Simulation summary

ordered Zr₂.₅Ti₂.₅Ge₃ (Amm2), neutral germanium on the titanium site (GeTi) (8-fold site), 32 atoms per supercell by r²SCAN+SOC => DOS near EF (about ±0.4 eV) 0.585 states/eV per atom
SrMgAu2Ga2 (P-3m1), (10-10) surface, 7.7 Å film by DFT (PBEsol) (remark: doubtful) => DOS near EF (about ±0.2 eV) 0.595 states/eV per atom